Calculations on the (001) surface of CoCuTe4 (P21/c) (9.5 Å film) with PBE (remark: doubtful: it includes the strain energy of another functional's geometry) yield a surface energy of 0.3 J/m2.
With PBEsol, we obtain for the (001) surface of PdNiSi2 (P21) (9.3 Å film) a surface energy of 0.9 J/m2.
Calculations on the (11-20) surface of GeSiC (P3m1) (5.0 Å film) with PBEsol (remark: doubtful: it includes the strain energy of another functional's geometry) yield a surface energy of 1.0 J/m2.
Calculations on the (11-20) surface of In2CO (P-6m2) (7.7 Å film) with LDA (remark: doubtful: it includes the strain energy of another functional's geometry) yield a surface energy of 0.9 J/m2.
Calculations on the (100) surface of NiSn (Pnma) (8.8 Å film) with SevenNet-l3i5 (machine-learned potential) yield a surface energy of 0.9 J/m2.
With revPBE+D3(BJ), we obtain for the (110) surface of Na2Te (Fm-3m) (7.8 Å film) (remark: doubtful: it includes the strain energy of another functional's geometry) a surface energy of 0.5 J/m2.
Calculations on the (11-20) surface of Cu2InAlO4 (P-3m1) (7.7 Å film) with MACE-MPA-0 (machine-learned potential) yield a surface energy of 0.7 J/m2.
With PBEsol, we obtain for the (11-20) surface of WMoN2 (P3m1) (5.8 Å film) a surface energy of 1.6 J/m2.